Compound & Space group & System & Method & Remark & Result \\
\hline
HfZrSi4 & P2/c & - & MACE-MPA-0 (machine-learned potential) & - & volume per atom 16.2 A^3/atom \\
Al6PAs5 & P3m1 & - & SevenNet-l3i5 (machine-learned potential) & - & lowest Γ-point phonon frequency excluding acoustic modes (imaginary reported as negative) 43.45 cm-1 \\
SrPbSn2O6 & I-42m & - & SCAN & doubtful: it includes the strain energy of another functional's geometry & formation energy per atom -2.02 eV per atom \\
SnPbSi$_6$ & P$\bar{4}$2m & in the SnGeSi$_6$ lattice & r2SCANh & doubtful: the run may have ended in a false, metastable or unconverged electronic or spin state & calculated E$_{gap}$ 0.00 eV \\